{"compound": "AgIn2PSe2", "space_group": "I-4m2", "system": "-1% biaxial strain in the (001) plane", "method": "hybrid DFT (HSE06)", "remark": "without LO-TO splitting", "highest zone-center phonon frequency [cm-1]": 325}